Computed values

With DFT (PBE), we obtain for the (0001) surface of NaMo3Se3 (P63/m) (4.5 Å film) (remark: doubtful: the gap is so narrow that the bands may be crossed or inverted) a theoretical bandgap of 0.0 eV.